Computed values

N on O's site in amorphous InGaZnO4 (cooled at 270 K/ps), at an O site originally bonded to Zn at 1.93 Å, In at 2.06 Å, In at 2.13 Å by HSE06 hybrid DFT (remark: a learned potential made the glass; not checked against measurements, and a related check on crystals missed; one site in one model; includes a lasting rearrangement of the glass) => transition level above valence band (+1/-1) 2.03 eV
In-Ga-Zn oxide (amorphous, 2:3:1 metal atomic ratio), Zn atom (bonded to 4 O at 1.84 to 2.00 Å), quenched structure 2, no defects by r2SCAN with semicore states (remark: such values missed their lab check; a learned potential made the glass) => quadrupole coupling C_Q of ⁶⁷Zn -23.8 MHz
In-Ga-Zn oxide (amorphous, 1:3:2 metal atomic ratio), O atom (neighbours Ga at 1.82 Å (which has 4 O), Zn at 1.87 Å (4 O), Ga at 1.88 Å (3 O); 3.06 Å from the defect) at an O vacancy (charge 0; the missing O was bonded to 3 Ga; nearest metals Ga at 1.4 Å, Ga at 1.7 Å, Ga at 1.9 Å, Zn at 3.5 Å and Zn at 3.5 Å), 1 eV line broadening, absolute energy scale set by the measured peak of ZnO by r2SCAN with a full core hole (remark: such values missed their lab check; a learned potential made the glass) => onset of the O K-edge absorption (where the cross-section reaches 0.25 Mb) 532.61 eV, centroid of the O K-edge absorption (over 528 to 548 eV) 538.89 eV, peak energy of the O K-edge absorption (1st of 3 peaks) 535.1 eV, peak energy of the O K-edge absorption (2nd of 3 peaks) 537.3 eV, peak energy of the O K-edge absorption (3rd of 3 peaks) 541.6 eV
isolated Pd atom on defective free-standing ML 1T-PtSe2 (one V_Se, upper Se sublayer), as adsorbed, incident from above by r2SCAN+rVV10 (remark: this method missed its lab check) => height above the sheet's mid-plane 1.40 Å